DFT results

* SnNbHf [I4/mmm], (001) surface, 22.7 Å thin film: rev-vdW-DF2 workfunction 3.99 eV
* InTi2S [R3m], (11-20) surface, 6.7 Å thin film: DFT-PBEsol workfunction 4.06 eV
* SnCo4Sc5 [P4/mmm], (110) surface, 4.3 Å thin film: HSE12s (remark: doubtful) workfunction 3.39 eV
* AlTaY [P4/nmm], (100) surface, 6.1 Å thin film: HSE12 workfunction 3.34 eV
* LaRuIrB2 [I-4m2], (100) surface, 5.9 Å film: DFT-r2SCAN workfunction 4.06 eV
* InScLa [P4/nmm], (001) surface, 7.8 Å thin film: DFT-r2SCAN workfunction 2.50 eV
* WMo [Amm2], (010) surface, 6.7 Å film: DFT-HSE06 workfunction 4.85 eV
* In3Cu2RhMg3, (10-10) film, slab thickness of about 13 Å, indexed in the ordered cell, In atoms nearest the surface replaced with Hg: DFT-PBEsol workfunction 4.18 eV
* CaLa4N4 [I4/m], (001) surface, 10.5 Å film: DFT-HSE06 workfunction 2.21 eV
* RhCa2 [Fm-3m], (111) surface, 7.9 Å thin film: MS0 workfunction 2.53 eV
* Sc5Sb4S [I4/mmm], (100) surface, 8.1 Å film: r2SCAN+D3(BJ)-ATM+SOC workfunction 3.93 eV
* Rh2CaSi2 [I4/mmm], (100) surface, 6.1 Å thin film: rVV10 workfunction 4.41 eV
* CuHf2Ge2 [C2/m], (010) surface, 7.6 Å thin film: SG4 workfunction 4.19 eV
* CuAuPtTi [I-4m2], (100) surface, 9.7 Å thin film: DFT-PBEsol workfunction 5.01 eV
* CoMn [P-3m1], (10-10) surface, 4.2 Å thin film: DFT-r2SCAN (remark: doubtful) workfunction 4.40 eV
* Ga3PdSc4 [P4/mmm], (110) surface, 7.0 Å thin film: DFT-PBEsol workfunction 3.93 eV